Calculated properties

Formula, Space group, Theory, Result
orthorhombic Tl2AgCdBr5, Cmc2_1, r2SCAN+rVV10, shortest Ag–Br distance 2.58 Å; shortest Cd–Br distance 2.77 Å; shortest Tl–Br distance 3.20 Å
TiAgZn6, P4/mmm, r²SCAN, shortest Ti–Zn distance 2.69 Å; Zn–Zn nearest-neighbor distance 2.69 Å; shortest Ag–Zn distance 2.70 Å
monoclinic MnFe2SnC, C2/m, r²SCAN, shortest Fe–C distance 1.98 Å; shortest Mn–C distance 2.02 Å; shortest Fe–Sn distance 2.77 Å
cubic MgZrPdAu, F-43m, r²SCAN, shortest Mg–Au distance 2.86 Å; shortest Mg–Pd distance 2.86 Å; shortest Zr–Pd distance 2.86 Å
orthorhombic potassium tetracyanoplatinate(II), Pccn, r²SCAN, shortest C–N distance 1.16 Å; shortest Pt–C distance 1.98 Å; shortest K–N distance 2.80 Å
tetragonal Zr4TaIn3, I4/mmm, r²SCAN, shortest Zr–In distance 3.00 Å; shortest Zr–Ta distance 3.00 Å
CaPdZnGa, R3m, r²SCAN, shortest Pd–Ga distance 2.52 Å; shortest Pd–Zn distance 2.65 Å; shortest Ca–Pd distance 2.91 Å
tetragonal ScPd2Pt5, I4/mmm, r²SCAN, shortest Pd–Pt distance 2.77 Å; Pt–Pt nearest-neighbor distance 2.79 Å; shortest Sc–Pt distance 2.79 Å